Computed values

At the transition-state theory on optB88-vdW//r2SCAN+rVV10 level, (cyclopentadienyl)indium adsorbed on a full inhibitor layer of aniline (bound by aniline → C6H6N* + ½ H2; 2.6 per nm²), less one molecule per cell, on pristine Mo(110) (1.54 nm² periodic slab, gas held at 10 Pa) (remark: not checked against measurements; with estimated vibrations) shows a common logarithm of the fraction of sites occupied by the intact molecule at equilibrium at 250 °C, disregarding reactions of 0.0.
According to transition-state theory on rev-vdW-DF2//r2SCAN+rVV10, H2O adsorbed on a full inhibitor layer of acetylacetone (enol) (bound by Hacac → C5H7O2* + ½ H2; 2.7 per nm²) on bare Co(0001) (1.47 nm² cell, gas at 10 Pa) (remark: r2SCAN+rVV10 missed its lab check on layers' densities and losses) has a common logarithm of the fraction of sites occupied by the intact molecule at equilibrium at 250 °C, disregarding reactions of -7.7.
At the transition-state theory on r2SCAN+rVV10 level, Mo(CO)6 adsorbed on a full inhibitor layer of aniline (bound by aniline → C6H6N* + ½ H2; 2.7 per nm²) on bare W(110) (1.48 nm² cell, gas at 10 Pa) (remark: not checked against measurements; with estimated vibrations) shows a common logarithm of the fraction of sites occupied by the intact molecule at equilibrium at 250 °C, disregarding reactions of -7.3.
At the transition-state theory on HSE06-D3(BJ)//r2SCAN+rVV10 level, tricarbonyl(trimethylenemethane)ruthenium adsorbed on hydroxylated hexagonal La2O3(0001), with 10.0 OH per nm² (1.20 nm² cell, gas at 10 Pa) (remark: not checked against measurements; includes a rearrangement of the surface; the slab has a lower form; the surface has many forms, and lower ones may exist) shows a common logarithm of the fraction of sites occupied by the intact molecule at equilibrium at 250 °C, disregarding reactions of -5.1.
According to transition-state theory on r2SCAN+rVV10, (cyclopentadienyl)trimethoxohafnium adsorbed on a full inhibitor layer of acetic acid (bound by AcOH → C2H3O2* + ½ H2; 6.7 per nm²) on pristine Cu(111) (1.48 nm² periodic slab, gas held at 10 Pa) (remark: not checked against measurements; with estimated vibrations) has a common logarithm of the fraction of sites occupied by the intact molecule at equilibrium at 250 °C, disregarding reactions of -10.5.
According to transition-state theory on rev-vdW-DF2//r2SCAN+rVV10, (dimethylamino)trimethylsilane adsorbed on bare Rh(111) (0.99 nm² cell, gas at 10 Pa) (remark: this method missed its lab check on desorption; its electronic state is in doubt; r2SCAN+rVV10's magnetism here may be an artefact) has a common logarithm of the fraction of sites occupied by the intact molecule at equilibrium at 250 °C, disregarding reactions of -3.6.
At the transition-state theory on rev-vdW-DF2//r2SCAN+rVV10 level, (cyclopentadienyl)tris(dimethylamido)hafnium adsorbed on a full inhibitor layer of (dimethylamino)trimethylsilane (bound by SiMe3(NMe2) → SiC5H14N* + ½ H2; 1.9 per nm²) on pristine Ru(0001) (1.57 nm² periodic slab, gas held at 10 Pa) (remark: not checked against measurements; with estimated vibrations) shows a common logarithm of the fraction of sites occupied by the intact molecule at equilibrium at 250 °C, disregarding reactions of -9.8.
At the transition-state theory on r2SCAN+rVV10 level, tetrakis(dimethylamido)hafnium adsorbed on a full inhibitor layer of 3-hexyne (bound by hexyne → C6H9* + ½ H2; 3.2 per nm²) on distorted cubic TaN(100), bare (1.54 nm² periodic slab, gas held at 10 Pa) (remark: not checked against measurements; its electronic state is in doubt; the ideal slab's distortion is peculiar to this cell; with estimated vibrations) shows a common logarithm of the fraction of sites occupied by the intact molecule at equilibrium at 250 °C, disregarding reactions of -8.3.
At the transition-state theory on rev-vdW-DF2//r2SCAN+rVV10 level, tricarbonyl(trimethylenemethane)ruthenium adsorbed on a full inhibitor layer of iodoethane (bound by EtI → C2H5* + I*; 1.7 per nm²), less one molecule per cell, on bare TiN(100) (1.78 nm² cell, gas at 10 Pa) (remark: not checked against measurements; a better pose may have been missed; its electronic state is in doubt; with estimated vibrations) shows a common logarithm of the fraction of sites occupied by the intact molecule at equilibrium at 250 °C, disregarding reactions of -6.6.
At the transition-state theory on optB88-vdW//r2SCAN+rVV10 level, tetrakis(dimethylamido)hafnium adsorbed on a full inhibitor layer of octylphosphonic acid (bound by OctPO3H2 + OH* → PC8H17O3* + H* + H2O; 5.0 per nm²), less one molecule per cell, on a-HfO2 slab with 6.7 surface OH per nm² (1.19 nm² periodic slab, gas held at 10 Pa) (remark: not checked against measurements; one patch of a glass that a learned potential made; the reference layer relaxed to a lower form; with estimated vibrations) shows a common logarithm of the fraction of sites occupied by the intact molecule at equilibrium at 250 °C, disregarding reactions of -5.9.
According to transition-state theory on ωB97M-V//r2SCAN+rVV10, HfCl4 adsorbed on a full inhibitor layer of phenol (bound by phenol + OH* → C6H5O* + H2O; 4.1 per nm²), less one molecule per cell, on a-SiO2 slab with 4.1 surface OH per nm² (1.45 nm² periodic slab, gas held at 10 Pa) (remark: not checked against measurements; one patch of a glass that a learned potential made; the slab has a lower form; with estimated vibrations) has a common logarithm of the fraction of sites occupied by the intact molecule at equilibrium at 250 °C, disregarding reactions of -6.8.
At the transition-state theory on r2SCAN+rVV10 level, H2O adsorbed on a full inhibitor layer of aniline (bound by aniline + OH* → C6H6N* + H2O; 3.8 per nm²) on disordered RuO2 layer on Ru(0001), with 3.8 OH per nm² (a model of ruthenium's native oxide) (1.57 nm² cell, gas at 10 Pa) (remark: this method missed its lab check on layers' densities and losses; its electronic state is in doubt; one patch of a glass that a learned potential made) shows a common logarithm of the fraction of sites occupied by the intact molecule at equilibrium at 250 °C, disregarding reactions of -1.0.
According to transition-state theory on optB88-vdW//r2SCAN+rVV10, H2 adsorbed on a full inhibitor layer of ethanol (bound by EtOH + OH* → C2H5O* + H2O; 4.7 per nm²) on a-Ta2O5 slab with 4.7 surface OH per nm² (1.27 nm² periodic slab, gas held at 10 Pa) (remark: r2SCAN+rVV10 missed its lab check on layers' densities and losses; one patch of a glass that a learned potential made; the slab has a lower form) has a common logarithm of the fraction of sites occupied by the intact molecule at equilibrium at 250 °C, disregarding reactions of -7.3.
According to transition-state theory on optB88-vdW//r2SCAN+rVV10, (2,4-dimethylpentadienyl)(ethylcyclopentadienyl)ruthenium adsorbed on pristine Pt(111) (1.07 nm² periodic slab, gas held at 10 Pa) (remark: not checked against measurements; its electronic state is in doubt; the adsorbed molecule has a nearly broken bond) has a common logarithm of the fraction of sites occupied by the intact molecule at equilibrium at 250 °C, disregarding reactions of 0.0.
At the transition-state theory on r2SCAN+rVV10 level, tetrakis(dimethylamido)hafnium adsorbed on a full inhibitor layer of bis(dimethylamino)dimethylsilane (bound by SiMe2(NMe2)2 + H* → SiC4H12N* + C2H7N; 2.0 per nm²), less one molecule per cell, on amorphous MoO3 with 4.1 OH/nm² (model of the native oxide on Mo) (1.46 nm² periodic slab, gas held at 10 Pa) (remark: not checked against measurements; one patch of a glass that a learned potential made; with estimated vibrations) shows a common logarithm of the fraction of sites occupied by the intact molecule at equilibrium at 250 °C, disregarding reactions of 0.0.
At the transition-state theory on ωB97M-V//r2SCAN+rVV10 level, Mo(CO)6 adsorbed on (NH2 + H)/Si(100)-(2×1) (1 NH2 and 1 H per dimer, all NH2 on the same side of the row) (1.18 nm² periodic slab, gas held at 10 Pa) (remark: not checked against measurements) shows a common logarithm of the fraction of sites occupied by the intact molecule at equilibrium at 250 °C, disregarding reactions of -8.2.